Calculated properties

HSE06 gives Pb3Sn2Se2Te3 [R3m] (remark: doubtful: it includes the strain energy of another functional's geometry) a formation energy from the elements of -0.44 eV per atom. r2SCAN+rVV10 gives FrCdP [P4/nmm] (remark: doubtful: it includes the strain energy of another functional's geometry) a formation energy from the elements of -0.43 eV per atom. SevenNet-l3i5 (machine-learned potential) predicts that Ti3Nb [Amm2] (remark: doubtful: it relaxed to a cell whose proportions differ from the given one's by over 8%) has a formation energy from the elements of 0.02 eV per atom. r2SCAN predicts that TiV3S8 [Immm] has a formation energy from the elements of -1.01 eV per atom. PET-OMAD-S (machine-learned potential) gives Sc2InN [Cmcm] a formation energy from the elements of -1.28 eV per atom. PBEsol gives Sr2Pd2Ga [C2/c] a formation energy from the elements of -0.67 eV per atom. LDA predicts that Zr3FeCo2Ga3 [P-62m] (remark: doubtful: it includes the strain energy of another functional's geometry) has a formation energy from the elements of -0.60 eV per atom. optB88-vdW gives Y3Au4Ga2 [C2/m] (remark: doubtful: it includes the strain energy of another functional's geometry) a formation energy from the elements of -0.88 eV per atom.